Computed values

- 3R-InSe, Arᵢ: r²SCAN+rVV10 Bader charge of the Ar atom (defect charge 0) -0.07 e
- quartz-type GeO₂, Arᵢ: r2SCAN (remark: the guest may have taken a host atom's site) Bader charge of the Ar atom (defect charge +2) 0.02 e
- MgZnO2 (Pmc21), interstitial Ar, an ordered alloy: r2SCAN Bader charge of the Ar atom (defect charge 0) -0.09 e